trigonal NaIrSe₂ (space group P-3m1, trigonal) by GAM => enthalpy of formation -0.36 eV/atom
rhombohedral ordered InAs₀.₄Sb₀.₆ (space group R3m, rhombohedral) by HSE => enthalpy of formation -0.25 eV/atom
SrPbMgO2ICl (space group Cm) by GGA-PBEsol => enthalpy of formation -1.98 eV/atom
orthorhombic Ru₃CuAl₄ (space group Pmmm, orthorhombic) by GGA-PBEsol => enthalpy of formation -0.62 eV/atom
rhombohedral ordered Zr₀.₂₅Ti₀.₇₅S₂ (space group R-3m, rhombohedral) by r2SCAN+D3(BJ) => enthalpy of formation -1.63 eV/atom
tetragonal CoCuSn₂ (space group I-4m2, tetragonal) by r²SCAN (remark: doubtful) => enthalpy of formation 0.38 eV/atom
trigonal TaPtS₃Se (space group P3m1, trigonal) by revTPSS (remark: doubtful: it includes the strain energy of another functional's geometry) => enthalpy of formation -0.33 eV/atom
monoclinic Y₄Cu₃AgSn₂ (space group Cm, monoclinic) by r²SCAN => enthalpy of formation -0.50 eV/atom
tetragonal BeNa₂SnS₄ (space group I-4, tetragonal) by PET-OMat-S (machine-learned potential) => enthalpy of formation -0.90 eV/atom
AuCu4In (space group F-43m) by r²SCAN => enthalpy of formation -0.03 eV/atom
monoclinic KAgO₂ (space group C2/m, monoclinic) by RPA@r2SCAN => enthalpy of formation -0.73 eV/atom
orthorhombic RbAuF₄ (space group Immm, orthorhombic) by optB88-vdW (remark: doubtful: it includes the strain energy of another functional's geometry) => enthalpy of formation -1.91 eV/atom